r2SCAN gives Sn<sub>2</sub>ScY<sub>3</sub>C (space group #71) a plasma energy ħω_p of 0.97 eV, an rms Fermi velocity ⟨v_F²⟩^(1/2) of 4.04 ×10⁵ m/s, a bulk resistivity × electron mean free path of 231 ×10⁻¹⁶ Ω m², a minimum plasma energy ħω_p of 0.78 eV, a max. plasma freq. of 1.14 eV and a ρ × λ (best axis) of 188 ×10⁻¹⁶ Ω m².

r2SCAN gives PdIr<sub>2</sub>Ca<sub>8</sub> (space group #8) a plasma energy ħω_p of 2.35 eV, an rms Fermi velocity ⟨v_F²⟩^(1/2) of 3.12 ×10⁵ m/s, a bulk resistivity × electron mean free path of 29.6 ×10⁻¹⁶ Ω m², a minimum plasma energy ħω_p of 2.02 eV, a max. plasma freq. of 2.73 eV and a ρ × λ (best axis) of 23.0 ×10⁻¹⁶ Ω m².

r2SCAN predicts that PtDySi (space group #62) has a plasma energy ħω_p of 4.03 eV, an rms Fermi velocity ⟨v_F²⟩^(1/2) of 5.30 ×10⁵ m/s, a bulk resistivity × electron mean free path of 16.9 ×10⁻¹⁶ Ω m², a minimum plasma energy ħω_p of 3.29 eV, a max. plasma freq. of 5.09 eV and a ρ × λ (best axis) of 10.4 ×10⁻¹⁶ Ω m².

r2SCAN gives PdCa<sub>3</sub>Ba (space group #221) a plasma energy ħω_p of 2.83 eV, an rms Fermi velocity ⟨v_F²⟩^(1/2) of 4.03 ×10⁵ m/s, a bulk resistivity × electron mean free path of 27.2 ×10⁻¹⁶ Ω m² and a transport spin polarization of -14 %.

r2SCAN+rVV10 predicts that FeLa<sub>4</sub>Cl<sub>5</sub> (space group #12) has a plasma energy ħω_p of 0.98 eV, an rms Fermi velocity ⟨v_F²⟩^(1/2) of 2.69 ×10⁵ m/s, a bulk resistivity × electron mean free path of 143 ×10⁻¹⁶ Ω m², a minimum plasma energy ħω_p of 0.66 eV, a max. plasma freq. of 1.13 eV and a ρ × λ (best axis) of 112 ×10⁻¹⁶ Ω m².

r2SCAN gives ZnAs<sub>4</sub> (space group #14) a plasma energy ħω_p of 0.69 eV, an rms Fermi velocity ⟨v_F²⟩^(1/2) of 3.83 ×10⁵ m/s, a bulk resistivity × electron mean free path of 411 ×10⁻¹⁶ Ω m², a minimum plasma energy ħω_p of 0.60 eV, a max. plasma freq. of 0.78 eV and a ρ × λ (best axis) of 324 ×10⁻¹⁶ Ω m².

r2SCAN+rVV10 predicts that Ba2InBi2 (space group P4/mbm) has a plasma energy ħω_p of 2.49 eV, an rms Fermi velocity ⟨v_F²⟩^(1/2) of 4.76 ×10⁵ m/s, a bulk resistivity × electron mean free path of 41.4 ×10⁻¹⁶ Ω m², a minimum plasma energy ħω_p of 1.91 eV, a max. plasma freq. of 3.36 eV and a ρ × λ (best axis) of 24.5 ×10⁻¹⁶ Ω m².

r2SCAN predicts that Ir<sub>2</sub>TaZrSr (space group #119) has a plasma energy ħω_p of 3.11 eV, an rms Fermi velocity ⟨v_F²⟩^(1/2) of 3.82 ×10⁵ m/s, a bulk resistivity × electron mean free path of 20.4 ×10⁻¹⁶ Ω m², a minimum plasma energy ħω_p of 3.05 eV, a max. plasma freq. of 3.24 eV and a ρ × λ (best axis) of 16.8 ×10⁻¹⁶ Ω m².

r2SCAN gives PdNbTi (space group #129) a plasma energy ħω_p of 4.05 eV, an rms Fermi velocity ⟨v_F²⟩^(1/2) of 3.28 ×10⁵ m/s, a bulk resistivity × electron mean free path of 11.0 ×10⁻¹⁶ Ω m², a minimum plasma energy ħω_p of 3.22 eV, a max. plasma freq. of 4.41 eV and a ρ × λ (best axis) of 9.56 ×10⁻¹⁶ Ω m².

r2SCAN gives YHfNi2P2 (space group P63/mmc) a plasma energy ħω_p of 3.88 eV, an rms Fermi velocity ⟨v_F²⟩^(1/2) of 4.83 ×10⁵ m/s, a bulk resistivity × electron mean free path of 16.7 ×10⁻¹⁶ Ω m², a minimum plasma energy ħω_p of 3.25 eV, a max. plasma freq. of 4.17 eV and a ρ × λ (best axis) of 15.2 ×10⁻¹⁶ Ω m².

r2SCAN gives YPd4Ga2 (space group P42/mnm) a plasma energy ħω_p of 4.16 eV, an rms Fermi velocity ⟨v_F²⟩^(1/2) of 5.70 ×10⁵ m/s, a bulk resistivity × electron mean free path of 17.0 ×10⁻¹⁶ Ω m², a minimum plasma energy ħω_p of 3.59 eV, a max. plasma freq. of 5.10 eV and a ρ × λ (best axis) of 11.8 ×10⁻¹⁶ Ω m².

r2SCAN gives La3IrIn (space group Cmmm) a plasma energy ħω_p of 2.49 eV, an rms Fermi velocity ⟨v_F²⟩^(1/2) of 3.63 ×10⁵ m/s, a bulk resistivity × electron mean free path of 30.6 ×10⁻¹⁶ Ω m², a minimum plasma energy ħω_p of 1.81 eV, a max. plasma freq. of 2.95 eV and a ρ × λ (best axis) of 21.6 ×10⁻¹⁶ Ω m².